revTPSS gives ordered In0.4Ga0.6As0.6Sb0.4 (space group #8) (remark: doubtful: it includes the strain energy of another functional's geometry) a mixing energy relative to In5As3Sb2 and Ga5As3Sb2 in the Cm structure of 3.422 meV atom⁻¹.